DFT results

According to r2SCAN, hydrogen in an interstitial position paired with hydrogen in an interstitial position in rhombohedral AlLaO<sub>3</sub> (lowest-energy structure taken separately for each charge) (remark: rough, as the host's stress is far from linear; not checked against measurements) has a pressure coefficient of the transition level's height above the valence band (+2/0) of -1 meV/GPa and a pressure coefficient of the transition level's depth below the conduction band (+2/0) of -5 meV/GPa.